Simulation summary

We ran HSE06 on V7Mo2 (C2/m) and found that its calculated band gap is 0.00 eV.
We ran MACE-MPA-0 (machine-learned potential) on a neutral Ti vacancy (site 3 of 3) in RbTi5Se8 (C2/m) (28-atom cell, from the pure elements) and found that its formation energy is 2.04 eV.
We ran rVV10 on Bi substituting for S (site 3 of 4) in Pt4S4Se3Te (Pm) (1 in 8) and found that its density of states within about 0.4 eV of the Fermi level is 0.318 states/eV per atom.
We ran PBEsol on a Co_In center in B1 InAs (1 in 27) (remark: doubtful) and found that its substitution energy is 0.64 eV.
When tetragonal GaFeHf4 (P4/mcc, tetragonal) is calculated with HSE03, the density of states within about 0.4 eV of the Fermi level is 0.729 states/eV per atom.
When the (1 0 0) facet of tetragonal TaNa2CsS4 (I-42m, tetragonal) (7.2 Å film) is calculated with r²SCAN+SOC (remark: doubtful: it includes the strain energy of another functional's geometry), the surface energy is 0.22 J/m2.
We ran PBEsol+DMFT on a (111) film of Ni6Zn2N (about 12 Å thick (on the ordered crystal's own axes), with Cu for the outermost Ni) and found that its largest lasting moment of a d shell in the paramagnet is 0.104 μB, its largest instantaneous moment of a d shell is 1.008 μB and its mass enhancement of the quasiparticles is 1.415.
We ran optB88-vdW on a neutral V_Si center in tetragonal Au6CaSi2 (P4/mmm, tetragonal) (36-atom cell, from the pure elements) (remark: doubtful: it includes the strain energy of another functional's geometry) and found that its formation energy is 0.83 eV.